Calculated properties

HgCd3O4 [Pmn21], (010) surface / r2SCAN meta-GGA / ionization energy: 5.9 eV
Ba5(AsO4)3F [P63/m] / r2SCAN+rVV10 / net magnetic moment μ: 0.0 μB per atom
Y5Ir2Te2 [Cmce] / r2SCAN meta-GGA / crystal density: 7.63 g/cm3 / decomposition energy (negative if stable): 16 meV per atom / E_coh: 5.57 eV atom⁻¹ / total DOS at the Fermi energy: 0.47 per eV per atom
SrGa2B2O7 [Cmcm] / HSE06 (on a learned potential's structures, which DFT didn't relax again where its forces were small, with any size correction from that potential's own relaxations, and in HSE06's lattice) / energy barrier for interstitial hydrogen migration in three dimensions with the HSE06 hybrid functional: 0.458 eV
Sc8Ti9SnB36 [R-3m], (01-15) surface / r2SCAN meta-GGA / surface formation energy: 3.0 J m-2
NiCdBi [F-43m], (110) surface, no spin / RPBE / surface formation energy: 0.5 J m-2
Bi3AsTe6 [R3m] / r2SCAN+D4 / crystal density: 7.26 g/cm3 / decomposition energy (negative if stable): 23 meV per atom
praseodymium orthotantalate [P21/c], hydrogen interstitial defect (H_i) / the study of a defect (r2SCAN+rVV10, against HSE06's band edges) / defect formation energy at mid-gap under the most favorable growth conditions: 0.09 eV